Computed values

Within ωB97M-V//ωB97X-D3(BJ), the gas-phase dissociation Zr(SiH3)Cl3⁻ → Zr(SiH3)Cl2⁻ + Cl (remark: not checked against measurements) is found to have a dissociation energy at 0 K of 5.18 eV.

the dipolar dissociation (DD) channel e⁻ + CuF(OH) → F⁻ + [Cu(OH)]⁺ + e⁻ (gas phase) was studied in r2SCAN-D4//ωB97X-D3(BJ) (remark: not checked against measurements), where its thermochemical threshold energy at 0 K equals 10.19 eV.

Within r2SCAN+rVV10, a free-standing (110) film of 3 cation layers cut from zinc blende (F-43m) GaN (indices defined for lattice constants 4.5, 4.5, 4.5 Å, nothing adsorbed) (remark: not checked against measurements; the k-mesh can miss a band edge) is found to have an ionisation energy (mean of both faces) of 5.78 eV, an electron affinity (mean of both faces) of 4.23 eV and a theoretical band gap (counting any surface states) of 1.6 eV.

Within r2SCAN+rVV10, rock-salt Al0.75Sc0.25N with 18.8% of the cations replaced by Zn and 6.25% of the N atoms removed for charge neutrality (σ = 0, single SQS configuration, Al27Sc12Zn9N45) (remark: not checked against measurements) is found to have a lattice constant a of 4.226 Å.

the strontium–cesium neutral-atom pair in isolation (most stable electronic state found, E = 0 for the dissociated atoms) was studied in scalar-relativistic MP2 (remark: not checked against measurements), where its interaction energy (1.6 Å apart) equals 38.74 eV, its interaction energy (1.8 Å apart) equals 21.35 eV, its interaction energy (2 Å apart) equals 12.37 eV, its interaction energy (2.2 Å apart) equals 7.316 eV, its interaction energy (2.4 Å apart) equals 4.644 eV and its interaction energy (2.6 Å apart) equals 3.208 eV.

As substituting for Si at the Σ5 (310)[001] symmetric tilt grain boundary in diamond-cubic Si (substituting for Si 0.4 Å from the boundary plane, charge +1, one solute atom per 0.94 nm²) was studied in r²SCAN (remark: not checked against measurements; no finite-size charge correction), where its segregation energy from a substitutional site in bulk Si (negative if bound) equals -0.06 eV.

a shorted capacitor of tetragonal (P4mm) PbTiO3 (001) between Pt(001) electrodes (25 cation planes thick, ending in TiO2, fcc Pt strained to fit the film, abrupt single-domain model, planes counted from the interface that the polarization points away from) was studied in r2SCAN+rVV10 (remark: not checked against measurements), where its out-of-plane polar cation-anion offset in cation plane 13 equals 0.33 Å, its out-of-plane polar cation-anion offset in cation plane 14 equals 0.45 Å, its out-of-plane polar cation-anion offset in cation plane 15 equals 0.33 Å, its out-of-plane polar cation-anion offset in cation plane 16 equals 0.45 Å, its out-of-plane polar cation-anion offset in cation plane 17 equals 0.33 Å and its out-of-plane polar cation-anion offset in cation plane 18 equals 0.45 Å.

Within LAK on r2SCAN geometries, an In atom (neighbours O at 2.06, 2.08, 2.08, 2.18 and 2.22 Å; nearest metal Zn at 2.94 Å; 6.5 Å from the defect) at an O vacancy holding one H (charge 0; as H on metal; the missing O was bonded to 1 In and 2 Zn; nearest metals Zn at 1.8 Å, In at 2.2 Å, Zn at 2.5 Å, Zn at 2.8 Å and Zn at 3.0 Å) in amorphous 1:3:6 indium-gallium-zinc oxide (remark: not checked against measurements; a learned potential made the glass; it may ionize in a larger cell; the isotropic part lacks core polarization; this form is never the stable one in HSE06) is found to have an isotropic ¹¹⁵In hyperfine coupling of 87.0 MHz, a principal ¹¹⁵In hyperfine value (smallest in size) of 87.0 MHz, a principal ¹¹⁵In hyperfine value (middle in size) of 87.0 MHz and a principal ¹¹⁵In hyperfine value (largest in size) of 88.0 MHz.

the aqueous cleavage of the Si-N bond of Si(OH)2-NH in the ring Si(OH)2NH(SiH2NH)2 (a cluster model of silicon nitride) by F⁻ (3 further explicit waters, etchant at 1 mol/L, associative path) was studied in r2SCAN-D4/SMD//B3LYP-D4 (remark: this method missed its lab check), where its Gibbs energy of the reactant complex relative to the separated reactants (25 °C) equals 14.4 kJ/mol, its Gibbs energy of the first transition state relative to the separated reactants (Si-F forms, 25 °C) equals 42.6 kJ/mol, its Gibbs energy of the first intermediate relative to the separated reactants (adduct, 25 °C) equals 39.7 kJ/mol, its Gibbs energy of the second transition state relative to the separated reactants (H transfer, 25 °C) equals 52.7 kJ/mol, its Gibbs energy of the second intermediate relative to the separated reactants (adduct, 25 °C) equals 50.5 kJ/mol and its Gibbs energy of the product complex relative to the separated reactants (25 °C) equals -20.0 kJ/mol.

Within optB88-vdW//rev-vdW-DF2, the reaction TiBr4* + SiH3* → TiBr3* + SiH3Br* on Si-terminated C54-TiSi2(111) (remark: this method puts whole depositions too far uphill; a pose with a barely broken bond is lower) is found to have a reaction energy (each species adsorbed separately) of 0.27 eV.

Within LAK on r2SCAN geometries, an O atom (bonded to 3 In and 1 Zn at 1.99 to 2.28 Å) in amorphous 4:1:1 indium-gallium-zinc oxide (defect-free, melt-quenched sample 3) (remark: such values missed their lab check; a learned potential made the glass) is found to have a quadrupole coupling C_Q of ¹⁷O of -0.92 MHz.

thermal Ir ALD (Ir(C2H4)2(acac) + (CH3)2NNH2) on Ir(111) (doses: 10 Pa for 2 s then 100 Pa for 10 s, with 5 s purges, acac: acetylacetonate) was studied in a mean-field microkinetic model on r2SCAN+rVV10//rev-vdW-DF2 (worse than guessing on published processes) (remark: this model missed its lab check; the model has no sink for the precursor's carbon, so any that stays limits growth; no growth of Ir, with solid C favoured; that may be false, as this functional puts deposition too far uphill), where its net Ir growth per cycle (200 °C) equals 0.13 atoms/nm².

the gas-phase reaction InCl2(NCO) → InCl2 + NCO was studied in a collision-limit estimate on CCSD(T)//PBE0-D3(BJ) (remark: not checked against measurements), where its log10 of an upper bound on the high-pressure rate constant in s⁻¹ (200 °C) equals -19.5, its log10 of an upper bound on the high-pressure rate constant in s⁻¹ (300 °C) equals -12.9 and its log10 of an upper bound on the high-pressure rate constant in s⁻¹ (400 °C) equals -8.3.

Within ωB97M-V/SMD//B3LYP-D4, the first intermediate of Si-N bond cleavage by H3PO4 in the silicon nitride cluster model SiF3-NHSiH3 in water (3 further explicit waters, etchant at 1 mol/L, associative path; at this point: adduct) is found to have a Si-N Wiberg bond order (bond to the leaving group) of 0.80, an intrinsic atomic orbital charge on the central Si of 1.96 e, an intrinsic atomic orbital charge on the leaving N of -1.20 e and a Si-O Wiberg bond order (new bond) of 0.59.

Within r2SCAN+rVV10 + harmonic transition-state theory on rescaled r2SCAN geometries and vibrations, diffusion of interstitial oxygen in tetragonal Ru2Al3 (space group I4/mmm) ([001] direction, where diffusivity is lowest) (remark: not checked against measurements) is found to have a log10 of the diffusivity in m²/s (100 °C) of -39.5, a log10 of the diffusivity in m²/s (400 °C) of -24.6, a log10 of the diffusivity in m²/s (800 °C) of -17.6, an activation energy of diffusion (Arrhenius slope at 400 °C) of 2.48 eV and a log10 of the diffusion prefactor D0 in m²/s (400 °C) of -6.0.

gaseous Ru(PhEt)(chd) (name: (1,3-cyclohexadiene)(ethylbenzene)ruthenium) was studied in ωB97M-V without VV10//ωB97X-D3(BJ), where its dipole moment equals 2.25 D.

Within r2SCAN+rVV10, single Ti atom on S-deficient freestanding monolayer 1H-MoS2, one S atom removed from the top surface (transition state for permeation through the layer) (remark: the top is a crossing of two electronic states) is found to have a deformation energy of the sheet of 6.42 eV.

Within B3LYP-D4/C-PCM with no outer waters, [In(NH2OH)(H2O)5]³⁺ in aqueous solution (octahedral, singlet, ligand bound by 1 O on N, protonated at amine N; ligand, in any protonation state: hydroxylamine) is found to have a bond length from In to the ligand's O on N of 2.117 Å, a shortest bond length from In to water of 2.196 Å and a longest bond length from In to water of 2.235 Å.

Within r2SCAN+rVV10, Ba-substituted anatase TiO2 with 1 Ba on the Ti sublattice and 1 vacancy on the O sublattice per 16 f.u. (relaxed to zero stress, lowest-energy configuration sampled, SG P1) (remark: not checked against measurements; the anatase cell is partly reconstructed) is found to have a shortest lattice constant of 3.775 Å, a middle lattice constant of 3.815 Å, a longest lattice constant of 9.677 Å, a volume per formula unit of 34.82 Å³ and a largest displacement from an ideal site of 1.31 Å.

SiCl3CH3* ⟶ SiCl2CH3* + Cl* at the Si-terminated (011) facet of PtSi (lattice constants b < a < c) was studied in rev-vdW-DF2 (remark: this method missed its lab check), where its activation barrier from the adsorbed reactant equals 0.66 eV and its energy of the transition state relative to the gas-phase reactant equals 0.26 eV.

gaseous MoOF2 was studied in ωB97M-V//PBE0-D3(BJ), where its ground-state spin multiplicity equals 3.

Nb segregant at the coincidence interface between Cu(111) and β-Si3N4(0001) (areal solute density 1/0.50 nm⁻², commensurate 9:1 surface cells, θ = 0°, ε(Si3N4) = -0.3%, -0.3%) was studied in r²SCAN (remark: this method missed its lab check; an idealized interface, with no sites tried inside the Si3N4; the conductor would break within itself first; the fracture surfaces are metastable), where its Rice-Wang change in the work of separation per solute atom (negative if embrittling) (solute on the Cu fracture surface) equals 0.63 eV and its change in the work of separation per area (solute on the Cu fracture surface) equals 0.20 J/m².

An O atom (bonded to 3 In; to 4 In without the defect; 3.84 Å from the defect) at interstitial H (charge -1; as H on metal; nearest metals In at 1.7 Å, Ga at 2.9 Å, In at 2.9 Å, Ga at 3.4 Å and Ga at 3.5 Å) in underdense amorphous InGaZnO4 of density 5.53 g/cm³ was studied in r²SCAN (remark: such values missed their lab check; a learned potential made the glass; usually not the lowest form at this charge; includes a lasting rearrangement of the glass), where its quadrupole coupling C_Q of ¹⁷O equals 4.28 MHz and its field-gradient asymmetry η equals 0.11.

Within transition-state theory on r2SCAN+rVV10, the reaction O-[C6H11]* + Ru(EtCp)2 → O-Ru(EtCp)* + [C6H11]EtCp (Ru(EtCp)2 = bis(ethylcyclopentadienyl)ruthenium) at a full inhibitor layer of 3-hexyne (bound by hexyne + H* → C6H11*; 2.5 per nm²), less one molecule per cell, on a-HfO2 (6.7 OH/nm²) (1.19 nm² surface unit cell, gas-phase pressure of 10 Pa) (remark: not checked against measurements; crowded by its periodic images; one patch of a glass that a learned potential made; with estimated vibrations) is found to have a log10 of the prefactor of the reaction from the adsorbed state in s⁻¹ (250 °C) of 12.5 and a log10 of the rate constant of the reaction from the adsorbed state in s⁻¹ (250 °C) of -20.1.